Crystal	Space group	System	Method	Remark	Result
gas-phase reaction Ba(iPr-fmd)2 → Ba(iPr-fmd) + iPr-fmd	-	iPr-fmd: N,N'-diisopropylformamidinato	ωB97M-V//PBE0-D3(BJ)	not checked against measurements	bond dissociation enthalpy, ΔH_298 414.3 kJ/mol; Gibbs free energy change of the reaction at 298 K and 1 bar 352 kJ/mol; Gibbs free energy change of the reaction at 500 K and 1 bar 306 kJ/mol; Gibbs free energy change of the reaction at 700 K and 1 bar 260 kJ/mol
gas-phase reaction Zr(MeCp)2Me(OMe) → Zr(MeCp)Me(OMe) + MeCp	-	-	ωB97M(2)//PBE0-D3(BJ)	not checked against measurements	bond dissociation enthalpy, ΔH_298 399.3 kJ/mol
Pd5B2	C2/c	r2SCAN structure, axes b < c < a	r2SCAN meta-GGA	-	resistivity scaling figure of merit ρλ (constant-λ approximation, from orientation-averaged σ) 15.1 ×10⁻¹⁶ Ω m²
dissociative ionization of gaseous TiCl(NH2)2 by electron impact to give TiCl(NH2) + NH2⁺ + 2 e⁻	-	-	ωB97M-V//ωB97X-D3(BJ)	not checked against measurements	thermochemical onset at 0 K 15.08 eV
polar orthorhombic (space group No. 29) Hf0.5Zr0.5O2 co-substituted with La (6.25% of cation sites) and Ti (3.12% of cation sites) plus compensating O-site vacancies (1.56% of O sites)	-	stress-free, one Zr15Hf14La2TiO63 SQS, homogeneous ferroelectric reversal, oxygen shifting across the cation planes via the Pbcm phase	HSE06 on r2SCAN+rVV10 geometries	not checked against measurements	polarization switching barrier 159.6 meV per formula unit
gas-phase dissociation nHexNH2 → CH3CH2CH2CH2CH2 + CH2NH2	-	parent molecule: hexylamine	B2GP-PLYP-D3(BJ)//ωB97X-D3(BJ)	not checked against measurements	bond dissociation energy at 0 K 3.36 eV
one vanadium atom on free-standing monolayer 1H-MoS2 with one molybdenum vacancy	-	adatom at its adsorption site, supercell with 80 sheet atoms	r2SCAN+rVV10	-	HOMO energy relative to the vacuum level on the atom's side -5.41 eV; energy of the lowest unoccupied state referenced to the atom-side vacuum level -5.11 eV
overlayer of SiH species on the ZrSi2(021) slab terminated by Si atoms (bulk axes c < a < b)	-	cell cross-section 0.92 nm^2	rev-vdW-DF2	lies above a mixture of thinner and denser layers in rev-vdW-DF2	work function at a coverage of 4.4 per nm² 4.55 eV; Bader net charge per adsorbed species (mean) at 4.4/nm² -0.16 e
H-covered Si(001)-2×1 with unrebonded SB steps	-	reaction BCl3(g) + H* → BCl2* + HCl(g) (exchange with a surface group; the two bonds swap partners) at a surface Si atom at a step's edge, periodic surface cell, 4.73 nm²	transition-state theory on ωB97M-V//r2SCAN+rVV10	not checked against measurements	log10 of the rate in s⁻¹ per unoccupied site for gas-phase reactant at 1 Torr crossing the barrier at 400 °C -12.4; log10 of the rate in s⁻¹ per unoccupied site for gas-phase reactant at 1 Torr crossing the barrier at 600 °C -9.1; log10 of the rate in s⁻¹ per unoccupied site for gas-phase reactant at 1 Torr crossing the barrier at 800 °C -6.9; log10 of the rate in s⁻¹ per unoccupied site for gas-phase reactant at 1 Torr crossing the barrier at 1000 °C -5.4; log10 of the rate constant in s⁻¹ from the adsorbed state at 400 °C -4.4; log10 of the rate constant in s⁻¹ from the adsorbed state at 600 °C -0.6
bcc Mo(110) / Ir2Si-terminated MnP-type IrSi(101) junction	-	lowest layer listed first, 15 and 4 surface cells matched, strain within 2.7%, close-packed rows parallel	RPBE	the same calculation in r2SCAN missed its lab check; an idealized interface; a lower structure may exist	Wad of the Mo/IrSi interface with Mo below 3.41 J/m^2
calcium-doped HfO2 in the polar Pca2_1 phase, Ca on 3.12% of cation sites with compensating V_O on 1.56% of O sites	-	-2% biaxially strained (111) film, disorder represented by a single Hf31CaO63 SQS, concerted polarization flip via Pbcm as the oxygens pass between cations from one side of their plane to the other	DFT (PBEsol)	the same calculation in r2SCAN+rVV10 missed its lab check; real films switch at far lower fields	intrinsic coercive field from the maximum slope of the switching path, forward 18.6 MV/cm; theoretical intrinsic coercivity from the steepest slope of the polarization-reversal path, backward 21.6 MV/cm
ZrO2 in the polar orthorhombic phase (space group Pca2_1, No. 29) with uncompensated V_O on 1.56% of O sites	-	epitaxial (111) film, in-plane biaxial strain of -2%, Zr32O63 supercell	DFT-LDA	not checked against measurements	one third of the trace of the static dielectric tensor at fixed strain 23.5; ε⊥ (static, normal to the film plane, fixed strain) 24.6; average ion-clamped dielectric constant ε∞ 5.77; κ along the long axis a (static, fixed strain) 20.4; static dielectric constant along b at fixed strain 25.0; εcc(0) at fixed strain, c being the polar axis 25.1
SiO2(101) (α-cristobalite, 4.9 single silanols/nm²)	-	band of the O-C stretch of CH3 bonded to O (mixed with the Hf-O stretch of O bonded to C and Hf; the highest in wavenumber of 3 such; one mode per cell) at the reacting site after the step O-H* + Hf(OMe)4 → O-Hf(OMe)3* + MeOH, supercell cross-section 1.6 nm²	rev-vdW-DF2	such values missed their lab check in r2SCAN+rVV10; the product may have lower forms	harmonic vibrational frequency 1181 1/cm
amorphous organosilicate dielectric (SiCOH) averaging 0.67 methyl groups per silicon atom (simulated as Si27C18O45H54)	-	reaction Si-CH3 + H2 → Si-H + CH4 of one molecule with one Si-CH3 bond, at the transition state for a single 1.83 Å bond selected for its low TS energy, attacked Si coordinated by 3 O and 1 C, leaving C by 3 H and 1 Si at 110°, 111° and 113° to that bond	r2SCAN+rVV10	the glass is a bond-switching model; other bonds change too	partial charge of the attacked silicon from Bader analysis 3.19 e; AIM charge on the departing carbon atom -0.54 e; q_Bader(attacking H of the molecule) -0.50 e; net atomic charge of the transferred H from Bader analysis 0.12 e
an isolated pair of neutral Sr and Ba atoms	-	lowest electronic state found, relative to the separate atoms	scalar-relativistic PBE0	not checked against measurements	pair potential V(r) at r = 3.75 Å 0.196 eV
the coincidence interface of Al(111) with Al-terminated α-Al2O3(0001)	-	matched at 3:1 surface cells, rotated by 30°, Al2O3 strained by 2.8% and 2.8%	DFT (PBEsol)	not checked against measurements; an idealized interface	W_sep, cleavage plane in Al behind its interfacial layer 1.88 J/m^2
initially bare Mo(110), after adsorbing 10.7 N per nm²	-	0.84 nm² cell	r2SCAN+rVV10	a rebuilt layer, which a real surface needn't reach	number of broken back bonds per cell 4
cubic Ir	Fm-3m, cubic	suspended 1 nm diameter [100]-oriented nanowire, 21 atoms in one repeat length	PBEsol on rescaled r2SCAN geometries	not checked against measurements	energy per atom relative to the bulk crystal at 0 K 1.257 eV per atom; excess energy per unit nominal surface area at 0 K 3.54 J/m^2
SiHF adsorbate on Ni-terminated δ-Ni2Si(100) (lattice axes b < a < c)	-	-	r2SCAN+rVV10//rev-vdW-DF2	the same calculation in rev-vdW-DF2 missed its lab check	formation energy w.r.t. HF(g) + SiH4(g) + H2(g) -2.67 eV
amorphous InGaZnO_x (In/Ga/Zn molar ratio 5/1/6)	-	In atom (neighbours O at 2.14, 2.14, 2.16, 2.25 and 2.31 Å; nearest metal In at 3.29 Å; 4.64 Å from the defect) at an O vacancy (charge +1; the missing O was bonded to 1 In, 1 Ga and 2 Zn; nearest metals Ga at 1.6 Å, In at 2.1 Å, Zn at 2.2 Å, Zn at 2.9 Å and Zn at 2.9 Å)	HSE06 on r2SCAN geometries	not checked against measurements; a learned potential made the glass; it may ionize in a larger cell; this method's Ga and In couplings were 30 to 70% too small in two measured radicals; the isotropic part lacks core polarization; this form is never the stable one in HSE06	¹¹⁵In isotropic hyperfine coupling constant 40.1 MHz; weakest principal hyperfine coupling to the indium-115 nucleus 39.0 MHz; principal value of A(¹¹⁵In) with the second-largest magnitude 39.2 MHz; strongest principal hyperfine coupling to the indium-115 nucleus 42.2 MHz
isolated slab with 6 metal-atom layers built from bulk ferroelectric Pca21 HfO2 in the (101) orientation	-	polarized along c, with OH⁻ and H⁺ bound to the positive and negative surfaces respectively, each at a coverage of 1 per 36 Å²	HSE06 on r2SCAN+rVV10 geometries	not checked against measurements; sensitive to the arrangement of H; the k-mesh can miss a band edge	E_vac − E_CBM(bulk) at the positive polar face 1.03 eV; Eea relative to the bulk conduction-band edge (negatively polarised face) 0.85 eV
near-interface O vacancy in a-Al2O3/β-Ga2O3(-201)	-	0.7 Å from interface 2 in a-Al2O3, coordinated by 2 Al and 2 Ga	TASK	one site in one model; shallow levels aren't counted; a lower structure may be missing	stable charge with the Fermi level at the VBM of β-Ga2O3 2 e; stable charge with the Fermi level at the CBM of β-Ga2O3 0.00 e
the reaction Rh(hfac)(CO)* → Rh(CO)* + hfac* on Rh(211)	-	hfac: hexafluoroacetylacetonate	harmonic transition-state theory on optB88-vdW//rev-vdW-DF2	the same calculation in rev-vdW-DF2 missed its lab check on barriers	200 °C forward rate constant, log10(k/s⁻¹) 3.7; 300 °C forward rate constant, log10(k/s⁻¹) 5.2; 400 °C forward rate constant, log10(k/s⁻¹) 6.2; base-10 logarithm of the per-site reverse rate constant in s⁻¹ at 300 °C and unit coverages 6.4
an extra Al atom in amorphous SiO2 of low density	-	charge 0, mean over cells	r2SCAN meta-GGA	the glass is a bond-switching model	Q_Bader(Al) at the initial minimum of the migration path 2.59 e; net magnetic moment (spin) before the hop 1 μ_B; nearest-neighbour distance of Al in the initial state of migration 1.69 angstrom; E_strain of the glass (initial state of migration) 11.66 eV
the gas-phase reaction BCl2(NMe2) → BCl(NMe2) + Cl	-	-	CCSD(T)//PBE0-D3(BJ)	not checked against measurements	bond dissociation enthalpy, ΔH_298 495.3 kJ/mol
transition state for protolytic elimination of HCl from TiCl4 + HN(CH3)2 to form Ti(N(CH3)2)Cl3 in the gas phase	-	on the singlet potential energy surface	ωB97X-D3(BJ)	-	bond-breaking Ti···Cl distance 2.98 angstrom; MBO of the breaking Ti–Cl bond 0.32; bond-breaking H···N distance 1.46 angstrom; MBO of the breaking H–N bond 0.21; d(Ti–N) of the forming bond 1.91 angstrom; Mayer bond index for the forming Ti-N bond 0.95
Ga2O3 with an amorphous structure	-	one He atom, passing through a ring of 5 Ga and 5 O at one periodic cell's bottleneck, centred 1.52 Å from the nearest atom of the undisturbed structure, closest contact 1.98 Å between He of the gas and O of the glass	r2SCAN+rVV10	not checked against measurements; a learned potential made the glass	permeation barrier (highest point on the lowest-barrier path through the glass, relative to the free gas) 1.80 eV; bottleneck energy of the easiest diffusion path through the glass, relative to the most stable site 1.70 eV; ZPE correction to the permeation barrier 0.08 eV
amorphous InGaZnO4 surface at a coverage of 6.9 OH per nm²	-	surface O atom (bonded to H and Ga, and to Mo of the adsorbate; 0.4 Å below the adsorbate-free surface's top heavy atom) beside the adsorbed product of the step O-H* + MoO2Cl2 → O-MoO2Cl* + HCl, adsorbate coverage of 0.86 per nm²	r2SCAN+rVV10	one small patch, and a learned potential made the glass; the surface is metastable, as it has a lower form; the product may have lower forms	O-H bond distance 0.96 angstrom; O-Ga bond distance 1.85 angstrom; surface–adsorbate O–Mo bond length 2.39 angstrom
the aqueous cleavage of the Si-Si bond of SiF-Si at a corner of a ten-atom cage cut from silicon and capped with H, as on a (111) face (a cluster model of silicon) by F⁻	-	3 further explicit waters, etchant at 1 mol/L, associative path	r2SCAN-D4/SMD//B3LYP-D4	this method missed its lab check; the change with temperature is unreliable; rough, as its top isn't a saddle; B3LYP-D4 and ωB97M-V disagree, so the saddle may be misplaced	common logarithm of the transition-state theory (TST) rate per bond per second in 1 molar etchant at 80 °C -0.3
bare (111) face of copper	-	reaction HfCp(NMe2)3 → C11H22HfN3* + H* (by C-H scission; HfCp(NMe2)3 = (cyclopentadienyl)tris(dimethylamido)hafnium) at a full inhibitor layer of pivalic acid (bound by tBuCOOH → C5H9O2* + ½ H2; 3.4 per nm²), less one molecule per cell,, simulation cell cross-section 1.48 nm²	r2SCAN+rVV10	not checked against measurements; the inhibitors move aside, over an unknown barrier	reaction energy to the adsorbed products, relative to the separated reactants -0.85 eV
bixbyite In2O3	Ia-3	Be on In's site, on the In site with 6 O neighbours at a mean 2.19 Å, net spin 1 μB at charge 0 and 0 μB at charge -1	DD-r2SCAN + one-dimensional multiphonon theory with HSE06 coupling	the same atoms are lower as another defect; the host also self-traps holes; from an extrapolated curve; near or past the s-wave limit, so it only shows fast capture; such values missed their lab check badly, and real capture can be far faster	direct multiphonon-emission cross section for valence-band hole capture at 300 K, q = -1 1e-14 cm²
Si0.5Ge0.5(100)-(2×1), with one H on each dimer atom, then modified (H replaced by F: 6.5 per nm²)	-	recoil ejection of SiF3 from the surface, 1.22 nm² cell, 0 K, initial velocity along the outward normal given to the whole SiF3 unit, which is anchored by 1 Si-Ge bond and whose Si sits 0.98 Å below the top atom	r2SCAN meta-GGA	-	interatomic distance in the Si–Ge bond to the surface before momentum transfer 2.37 angstrom; mean Si-F bond length within the group (before the kick) 1.58 Å; Σq_Bader of the group before the kick 0.04 e